Computed values

We ran r²SCAN+rVV10 on the band of the O-H stretch of OH bonded to Zr (the highest in wavenumber of 3 such; one mode per cell) at the reacting site before the step Zr-O-H* + HfCl4 → Zr-O-HfCl3* + HCl (earlier: ZrCl4 binds at O-H and loses Cl as HCl, then H2O replaces the grafted group's Cl with OH, releasing HCl (three times)) on α-cristobalite SiO2(101) with 4.9 single silanols per nm² (1.6 nm² cell) and found that its average bond length for the stretching mode is 0.955 angstrom and its Cartesian interatomic force constant along the bond is 52.9 eV/Å².